{"compound": "AlIn3Pd4", "space_group": "#146", "method": "DFT-r2SCAN", "Al 3p electron count per atom (filled states)": 2.0, "normalized first moment of the occupied Al 3p projected density of states about E_F [eV]": -3.54}
{"compound": "YZrAs", "space_group": "P4/nmm", "method": "DFT-r2SCAN", "Y 4d electron count per atom (filled states)": 2.1, "normalized first moment of the occupied Y 4d projected density of states about E_F [eV]": -2.23, "Zr 4d electron count per atom (filled states)": 3.2, "normalized first moment of the occupied Zr 4d projected density of states about E_F [eV]": -1.75, "As 4s electron count per atom (filled states)": 1.5, "normalized first moment of the occupied As 4s projected density of states about E_F [eV]": -11.59}
{"compound": "AlCuNi", "space_group": "#63", "method": "DFT-r2SCAN", "Ni 3d electron count per atom (filled states)": 9.0, "normalized first moment of the occupied Ni 3d projected density of states about E_F [eV]": -2.14, "Cu 3d electron count per atom (filled states)": 9.7, "normalized first moment of the occupied Cu 3d projected density of states about E_F [eV]": -3.37, "Al 3p electron count per atom (filled states)": 2.5, "normalized first moment of the occupied Al 3p projected density of states about E_F [eV]": -4.35}
{"compound": "K2S6SnY2", "space_group": "#12", "method": "r2SCAN+rVV10", "K 3p electron count per atom (filled states)": 6.0, "mean energy of the filled potassium 3p states measured from the valence band edge [eV]": -12.71, "Y 4d electron count per atom (filled states)": 1.7, "Sn 5s electron count per atom (filled states)": 1.1, "mean energy of the filled tin 5s states measured from the valence band edge [eV]": -7.25, "Sn 5p electron count per atom (filled states)": 1.9}
{"compound": "AlCaSi2", "space_group": "#62", "method": "DFT-r2SCAN", "Al 3p electron count per atom (filled states)": 2.1, "normalized first moment of the occupied Al 3p projected density of states about E_F [eV]": -4.95, "Si 3p electron count per atom (filled states)": 3.2, "normalized first moment of the occupied Si 3p projected density of states about E_F [eV]": -3.97}
{"compound": "Cl6LiW", "space_group": "#1", "method": "r2SCAN+U+rVV10", "W 5d electron count per atom (filled states)": 4.1, "Cl 3p electron count per atom (filled states)": 5.4, "mean energy of the filled chlorine 3p states measured from the valence band edge [eV]": -2.69}
{"compound": "Rb3CoRh2Se6", "space_group": "C2/m", "method": "DFT-r2SCAN", "Se 4p electron count per atom (filled states)": 4.6, "mean energy of the filled selenium 4p states measured from the valence band edge [eV]": -2.87}
{"compound": "GeSi2Sr2", "space_group": "#12", "method": "DFT-r2SCAN", "Ge 4s electron count per atom (filled states)": 1.5, "normalized first moment of the occupied Ge 4s projected density of states about E_F [eV]": -8.84, "Ge 4p electron count per atom (filled states)": 3.3, "normalized first moment of the occupied Ge 4p projected density of states about E_F [eV]": -3.07, "Si 3p electron count per atom (filled states)": 3.3, "normalized first moment of the occupied Si 3p projected density of states about E_F [eV]": -2.69}